r²SCAN+D3(BJ) run on B1 In1 P2 (P3m1), Si-for-In substitution (Si_In), 25% Si substitution (remark: doubtful) finished: DOS near E_F (about ±0.4 eV) = 0.185 states/eV per atom
WC run on C2 Nb1 Ta1 (R-3m), W-for-Nb substitution (W_Nb), 1 of 7 replaced finished: DOS near E_F (about ±0.4 eV) = 0.353 states/eV per atom
r²SCAN+rVV10 run on tetragonal tin monoxide finished: DOS near E_F (about ±0.4 eV) = 0.026 states/eV per atom
WC run on Fe1 Nb2 Ni1 S2 (Pm) (remark: doubtful) finished: DOS near E_F (about ±0.4 eV) = 0.433 states/eV per atom
r²SCAN+D3(BJ)+SOC run on Ge1 Si3 W2 (Cmmm) finished: DOS near E_F (about ±0.4 eV) = 0.130 states/eV per atom
PBE run on Hf3W3Al2C4 (P3m1), Zr substituting for Hf (site 2 of 3), 1 in 12 (remark: doubtful: the cells may differ in a second way, such as a distortion that only some of them made, so their differences needn't come from the stated change) finished: DOS near E_F (about ±0.4 eV) = 0.365 states/eV per atom
PBEsol run on nickel disilicide (Fm-3m), Cu-for-Ni substitution (Cu_Ni), 25% Cu substitution finished: DOS near E_F (about ±0.4 eV) = 0.323 states/eV per atom
PBEsol run on Ti2Ag (I4/mmm) finished: DOS near E_F (about ±0.4 eV) = 0.761 states/eV per atom